First-principles data

sliding vdW homobilayer of GaS (0° twist, initial stacking AbbA BccB, final stacking AbbA CaaC), bottom-up stacking notation, uppercase anions
functional: r2SCAN+rVV10
remark: not checked against measurements
monolayer C12^2D: 22.9 N/m